Calculated properties

When amorphous Ti0.8Nb0.12Pb0.08O1.98 is calculated with r2SCAN+rVV10 (remark: a learned potential made the glass), the Cahill-Pohl lower limit to the thermal conductivity at room temperature is 1.1 W/m·K, the glass-limit thermal conductivity from Cahill's formula for T ≫ ΘD is 1.2 W/m·K, the longitudinal acoustic velocity is 5.58 km/s and the vT is 2.98 km/s.